Simulation summary

## unmodified copper (111), ordered monolayer of the alcohol C4H10O (R-OH → RO* + ½ H2, R = butyl), 4.55 molecules per nm², 1 per cell
rev-vdW-DF2 results
number of gauche bonds in the tails: 0 per cell
mean number of bonds to the surface: 3 per molecule
mean bond length from the molecule's O to the surface's Cu: 2.04 Å

## the reaction SiClF3* → SiF3* + Cl* on Si-terminated Mo5Si3(110)
optB88-vdW//rev-vdW-DF2 results
remark: the same calculation in rev-vdW-DF2 missed its lab check
activation barrier from the adsorbed reactant: 0.54 eV
energy of the transition state relative to the gas-phase reactant: 0.18 eV

## SiMe3(NMe2) adsorbed on bare rutile SnO2(110), coverage 0.78 per nm², intact
ωB97M-V//r²SCAN+rVV10 results
remark: not checked against measurements; depends on the slab's thickness; at best metastable, as a reacted form is lower in r2SCAN+rVV10
adsorption energy (negative if bound): -1.95 eV

## w-AlN:Y with Y at 16.7% of cation sites, stress-free, one quasi-random Al40Y8N48 cell
GGA-PBEsol results
remark: the same calculation in r2SCAN+rVV10 missed its lab check
optical permittivity perpendicular to c: 5.14
optical permittivity along c: 5.31